DFT results

compound  symmetry  functional  elastic Debye temperature [K]
CaBaLi$_2$H$_6$  Fm$\bar{3}$m  MACE-MPA-0 (machine-learned potential)  600.8
Ga$_5$P$_4$As  Imm2  MACE-MPA-0 (machine-learned potential)  376.4